crystal; space group; functional; enthalpy of formation [eV per atom]
Al7N2P3As2; R3m; DFT (PBEsol); -0.50
AgScTe2; I-42d; DFT (PBEsol); -0.59
CaYB2O6; R-3; r2SCAN meta-GGA; -2.97
MnCoNi6; Pmm2; MACE-MPA-0 (machine-learned potential); -0.04